Simulation summary

PBE gives ordered Mg0.5Zn0.5O (#8) (+2% axial strain in the [100] direction) a volume of 12.4 Å³ per atom.
LDA gives ZnSiN2 (#160) (at p = 15 GPa) a hole mass (harmonic mean over directions) of 0.724 m_e.
PBE gives Si2CGe (#160) a volume of 15.5 Å³ per atom.
LDA gives TiSnS4 (titanium tin sulfide) (#82) a volume of 23.6 Å³ per atom.
PET-OMat-S+D3(BJ) (machine-learned potential) predicts that CuPt-ordered InP0.5As0.5 has a lowest optical phonon at the zone centre (negative if imaginary) of 43.40 cm⁻¹.
PBEsol gives SiGe (R3m) (+1.6% biaxial strain in the (0001) plane) a volume of 22.0 Å³ per atom.
r²SCAN+D3(BJ)-ATM+SOC predicts that WPtSi (tungsten platinum silicide) (#62) has a calculated band gap of 0.00 eV.
MACE-MPA-0 (machine-learned potential) gives beta-Y2Si2O7 (#12) a bulk modulus of 133 GPa. Experimentally, Y2Si2O7 (γ, P21/c) has a bulk modulus of 112 GPa (ceramic).